[RPBE ΔSCF on r2SCAN+rVV10 geometries] bare (111)-oriented platinum surface, surface Pt atom (bonded to H and 9 Pt, and to B of the adsorbate; 0.1 Å above the adsorbate-free surface's top heavy atom; one of 2 alike) beside reacted B2H6 (split into B2H3 (on Pt) and 3 × H (on Pt)), coverage 0.94 per nm² (remark: its lab check passed, but had no case like this; other products may be lower): core-level Pt 4f7/2 binding energy (from the Fermi level, calibrated to one measured line) = 71.52 eV, core-level Pt 4f7/2 binding-energy shift (relative to the substrate's own line) = 0.45 eV